Simulation summary

When a Ga atom (neighbours O at 1.85, 1.85 and 1.87 Å; H at 1.59 Å; nearest metal Ga at 3.03 Å; 1.59 Å from the defect) at an O vacancy holding two H (charge 0; as two H on metals; the missing O was bonded to 1 In and 2 Ga; nearest metals Ga at 2.0 Å, Ga at 2.0 Å, In at 2.4 Å, Zn at 2.9 Å and Zn at 3.0 Å) in InGaZnO4 in the amorphous state is calculated with r2SCAN meta-GGA (remark: such values missed their lab check; a learned potential made the glass), the ⁷¹Ga quadrupolar coupling constant C_Q is -9.4 MHz and the asymmetry η_Q of the quadrupole coupling tensor is 0.29.